First-principles data

We ran r2SCAN meta-GGA on Bi3HfNbO9 (P21, monoclinic) and found that its me* is 0.82 m_e.
When Ba2Cl4Cu4O11Te4 (P-1, triclinic) is calculated with r2SCAN meta-GGA, the me* is 5.50 m_e.
We ran r2SCAN+U on Cd2MnSbO6 (C2/m) and found that its me* is 2.80 m_e.
When Cs3Cd2GeCl9 (P-3m1) is calculated with r2SCAN+rVV10, the me* is 0.32 m_e.